Computed values

Formula & Symmetry & Functional & Result \\
\hline
Fe$_2$MoB$_4$ & Immm & r²SCAN & max. atomic-sphere spin moment m$_s$ 1.92 Bohr magnetons \\
YFe2SiP & I4mm & r²SCAN & average Bader volume of Y 14.3 Å3; average Bader volume of Fe 12.5 Å3; average Bader volume of Si 16.1 Å3; average Bader volume of P 18.6 Å3 \\
Li2NbS3 & P-1 & r2SCAN+SOC & r2SCAN-calculated gap including spin-orbit effects 0.47 eV \\
CuTeF6 & C2/c & r²SCAN & stiffness coefficient c$_{11}$ 48.2 GPa; stiffness coefficient c$_{12}$ 12.4 GPa; stiffness coefficient c$_{13}$ 32.3 GPa; stiffness coefficient c$_{22}$ 41.9 GPa; stiffness coefficient c$_{23}$ 23.5 GPa; stiffness coefficient c$_{33}$ 81.5 GPa \\